First-principles data

crystal & system & functional & remark & result \\
\hline
alpha-quartz O$_2$Si & hydrogen interstitial, charge 0, spin 1/2, about C2 symmetry, nucleus: Si with 4 O at 1.61 to 1.62 Å, 2.47 Å from the atom with the most spin, mean of 2 alike & PBEsol on HSE06 geometries & this charge is never the stable one & integrated spin magnetization in the atom's Voronoi volume 0.001 electrons \\
interstitial hydrogen in low-density amorphous InGaZnO$_4$ (5.53 g/cm³) & charge -1, with H bonded to Zn at 1.63 Å, Zn at 1.71 Å, and 2.60 Å from the nearest O & r²SCAN & a learned potential made the glass; this method's wavenumbers just missed their lab check & highest harmonic wavenumber of H 1582 cm⁻¹; net atomic charge of H from Bader analysis -0.41 e \\